Computed values

Task: estimate the HSE12 result for a neutral P-on-As antisite (P_{As}) (next to 2 Nb and 4 Ta) in monoclinic Ta₂Nb₄As₃P₃ (space group Cm) (cell size N_atoms = 36).
Answer: density of states within about 0.4 eV of the Fermi level 0.148 states/eV per atom